At the B2GP-PLYP-D3(BJ)//ωB97X-D3(BJ) level, the gas-phase ion-pair formation e⁻ + SiHFI2 → SiHFI⁺ + I⁻ + e⁻ (remark: not checked against measurements) shows a thermochemical threshold at 0 K of 7.90 eV.

At the PBE0-D3(BJ)//ωB97X-D3(BJ) level, the gas-phase dissociative electron attachment e⁻ + InMe(NCO) → InMe⁻ + NCO (remark: not checked against measurements) shows a thermochemical threshold at 0 K of 2.43 eV.

At the CCSD(T)//ωB97X-D3(BJ) level, the gas-phase dissociative ionization e⁻ + ZrF(OH)3 → Zr(OH)3⁺ + F + 2 e⁻ (remark: not checked against measurements) shows a thermochemical threshold at 0 K of 13.10 eV.

At the ωB97M-V//ωB97X-D3(BJ) level, the gas-phase dissociative electron attachment e⁻ + Ti(SiH3)Cl3 → Ti(SiH3)Cl2 + Cl⁻ (remark: not checked against measurements; unsure, as CCSD(T) disagrees) shows a thermochemical threshold at 0 K of 0.56 eV.

According to B2GP-PLYP-D3(BJ)//ωB97X-D3(BJ), the gas-phase dissociative electron attachment e⁻ + MnCp(OH) → Mn(OH)⁻ + Cp (remark: not checked against measurements) has a thermochemical threshold at 0 K of 2.36 eV.

According to CCSD(T)//ωB97X-D3(BJ), electron attachment to an isolated SeO(OH) molecule with dissociation into neutral SeO and the OH⁻ anion (remark: not checked against measurements) has a thermochemical threshold at 0 K of 0.81 eV.

At the B2GP-PLYP-D3(BJ)//ωB97X-D3(BJ) level, the gas-phase dissociative electron attachment e⁻ + MgCpH → MgCp + H⁻ (remark: not checked against measurements) shows a thermochemical threshold at 0 K of 2.42 eV.

According to ωB97M-V//ωB97X-D3(BJ), the gas-phase electron-impact dissociative ionization e + SiHCl2I → SiCl2I⁺ + H + 2e (remark: not checked against measurements) has a thermochemical threshold at 0 K of 11.32 eV.

At the ωB97M-V//ωB97X-D3(BJ) level, the gas-phase dissociative electron attachment e⁻ + GaMe2(OH) → GaMe(OH)⁻ + CH3 (remark: not checked against measurements) shows a thermochemical threshold at 0 K of 1.82 eV.

According to PBE0-D3(BJ)//ωB97X-D3(BJ), the gas-phase electron-impact dissociative ionization e + SeOBr → SeBr⁺ + O + 2e (remark: not checked against measurements) has a thermochemical threshold at 0 K of 12.91 eV.

At the B2GP-PLYP-D3(BJ)//ωB97X-D3(BJ) level, the gas-phase dissociative electron attachment e⁻ + SiEt(OMe)3 → SiEt(OMe)2⁻ + OCH3 (remark: not checked against measurements) shows a thermochemical threshold at 0 K of 4.16 eV.

At the PBE0-D3(BJ)//ωB97X-D3(BJ) level, electron attachment to an isolated ZrCl(OH)3 molecule with dissociation into neutral ZrCl(OH)2 and the OH⁻ anion (remark: not checked against measurements) shows a thermochemical threshold at 0 K of 3.66 eV.

According to r2SCAN-D4//ωB97X-D3(BJ), F⁺ fragment ion production via e⁻ + CF2Cl2 → CFCl2 + F⁺ + 2e⁻ in the gas phase has a thermochemical threshold at 0 K of 22.27 eV.

According to PBE0-D3(BJ)//ωB97X-D3(BJ), the gas-phase dissociative electron attachment e⁻ + InMe2(OMe) → InMe(OMe)⁻ + CH3 (remark: not checked against measurements) has a thermochemical threshold at 0 K of 0.89 eV.

At the r2SCAN-D4//ωB97X-D3(BJ) level, I⁺ fragment ion production via e⁻ + CBr3I → CBr3 + I⁺ + 2e⁻ in the gas phase shows a thermochemical threshold at 0 K of 11.82 eV.

According to B2GP-PLYP-D3(BJ)//ωB97X-D3(BJ), the gas-phase dissociative electron attachment e⁻ + Ti(vinyl)(OMe)3 → Ti(OMe)3⁻ + C2H3 (remark: not checked against measurements) has a thermochemical threshold at 0 K of 2.92 eV.

According to r2SCAN-D4//ωB97X-D3(BJ), the gas-phase dissociative electron attachment e⁻ + SiF3(StBu) → SiF2(StBu)⁻ + F (remark: not checked against measurements) has a thermochemical threshold at 0 K of 4.72 eV.

According to CCSD(T)//ωB97X-D3(BJ), the gas-phase ion-pair formation e⁻ + LaH(vinyl)2 → La(vinyl)2⁺ + H⁻ + e⁻ (remark: not checked against measurements) has a thermochemical threshold at 0 K of 7.05 eV.

At the PBE0-D3(BJ)//ωB97X-D3(BJ) level, the gas-phase electron-impact dissociative ionization As(NH2)3 + e⁻ → NH2⁺ + As(NH2)2 + 2e⁻ (remark: not checked against measurements) shows a thermochemical threshold at 0 K of 13.99 eV.

According to B2GP-PLYP-D3(BJ)//ωB97X-D3(BJ), the gas-phase dissociative ionization e⁻ + Ge(GeH3)Cl3 → GeCl3 + GeH3⁺ + 2 e⁻ (remark: not checked against measurements) has a thermochemical threshold at 0 K of 10.86 eV.

At the ωB97M-V//ωB97X-D3(BJ) level, the electron-induced fragmentation of a free Ru(NH2) molecule into a singly charged ruthenium cation, neutral NH2 and 2 outgoing electrons (remark: not checked against measurements; an atom's spin-orbit lowering may be too small) shows a thermochemical threshold at 0 K of 9.70 eV.

At the r2SCAN-D4//ωB97X-D3(BJ) level, the gas-phase dissociative ionization e⁻ + C4F10 → n-C4F9 + F⁺ + 2 e⁻ (parent molecule: decafluorobutane) shows a thermochemical threshold at 0 K of 22.66 eV.

According to B2GP-PLYP-D3(BJ)//ωB97X-D3(BJ), SiCl2(NCO)⁻ formation by electron attachment to gas-phase SiCl3(NCO) with loss of a neutral chlorine atom (remark: not checked against measurements) has a thermochemical threshold at 0 K of 1.84 eV.

According to r2SCAN-D4//ωB97X-D3(BJ), electron-induced heterolytic cleavage of gas-phase BrCl into the Br cation and the Cl anion (remark: not checked against measurements) has a thermochemical threshold at 0 K of 10.48 eV.